| Crystal | Method | Shortest distance to an Cu atom at the transition state of the lowest-barrier hop [angstrom] | Elevation above the unadsorbed surface's outermost atom at the activated state of the easiest hop [angstrom] | Bader partial charge at the lowest-barrier hop's transition state [e] | Magnitude of the Hirshfeld atomic spin population N↑ − N↓ of the adatom at the easiest hop's saddle point [Bohr magnetons] |
|---|---|---|---|---|---|
| single Ta adatom on the Cu(110) surface | r2SCAN+rVV10 | 2.43 | 1.01 | 0.80 | 0.75 |